| Formula | Space group | Theory | Calculated band gap [eV] |
|---|---|---|---|
| Na8Ba3SrMg4(PO4)8 | P-1 | HSE06 | 7.1 |